First-principles data

According to HISS, the (001) surface of TaCo2B4 (space group Immm) (6.2 Å film) has a work function of 5.63 eV.
At the DFT-LDA level, La2SbO2(101) (space group I4/mmm) (film 11.5 angstroms in thickness) (remark: doubtful) shows a work function of 2.22 eV.
At the DFT (PBEsol) level, Sc3CoZn2(110) (space group P4/mmm) (film 9.0 angstroms in thickness) shows a work function of 3.72 eV.
At the SG4 level, Ti3TaMo8(001) (space group Immm) (film 4.8 angstroms in thickness) shows a work function of 3.77 eV.